PET-MAD-S 1.6 (machine-learned potential) gives the (101) surface of WRh₂ (I4₁/amd) (7.6 Å thick) a specific surface energy of 3.26 J/m2.
HSE06 gives the (110) surface of HfO₂ (Pca2₁) (10.9 Å thick) a specific surface energy of 1.64 J/m2.